compound  case  functional  remark  E_t − E_v (0/-1), GaAs [eV]  E_t − E_v (-1/-2), GaAs [eV]
As dangling bond (backed by two Ga and one As) with added NH2 near the interface of Al2O3 on As-terminated GaAs(001)  site in GaAs, distance to interface 2 = 1.2 Å, lower (001) face with As termination, next to Al2O3  HSE  one site in one model; one charge is only metastable; a lower structure may be missing; the passivant also bonds to other atoms; this method missed its lab check  1.29  1.33